Task: estimate the r²SCAN+rVV10 result for InBr (Cmcm) (along: 0 1 0).
Answer: ideal tensile strength (ITS) 1.8 GPa and elongation at peak tensile stress 16 %

Q: What does GGA-PBE give for Ca₃LuGeSi₅ (Amm2)?
A: The mass density is 4.01 g/cc, the formation energy with respect to competing phases is 42 meV/atom, the cohesive energy (E_coh) is 4.12 eV per atom and the density of states at the Fermi level is 0.39 per eV per atom.

Q: What does r²SCAN give for PbCuO₃ (Cc)?
A: The largest atomic magnetic moment is 0.63 Bohr magnetons, the μ0M is 0.00 T, the absolute value of the spin polarization at EF is 0.0 % and the energy by which FM order is favored over the best competing order is -30.5 meV per magnetic atom.

Q: What does HSE give for SnF₂ (stannous fluoride) (P4₁2₁2)?
A: The total magnetic moment per atom is 0.00 μB/atom.

Q: What does r²SCAN give for infinite-layer LaNiO₂?
A: The largest atomic magnetic moment is 0.97 Bohr magnetons, the μ0M is 0.00 T, the absolute value of the spin polarization at EF is 0.0 % and the energy by which FM order is favored over the best competing order is -76 meV per magnetic atom.

Task: estimate the r²SCANh result for AgB₃S₅ (P1).
Answer: calculated band gap 2.60 eV

Q: What does r²SCAN give for Au3In (Pm-3m)?
A: The K0 is 129 GPa.

Task: estimate the GGA-PBE result for Ho₃S₄ (I4̄3d) (remark: 4f moments left out).
Answer: total magnetic moment per atom 0.00 μB/atom

Task: estimate the r²SCAN+rVV10 result for MgTiO (P3m1).
Answer: calculated band gap 0.00 eV

Q: What does r²SCAN+rVV10 give for Fe₂Ga₃S₇ (P1)?
A: The heat of formation is -0.68 eV per atom.

Task: estimate the r²SCAN result for La₃NS₃ (Pnma) (gap: G0W0, wavelength: 589, thickness: 500).
Answer: calculated EP at the smallest direct gap 0.00 eV

Q: What does r²SCAN give for MgSiAs₂ (magnesium silicon arsenide) (Pmc2₁)?
A: The total magnetic moment per atom is 0.00 μB/atom.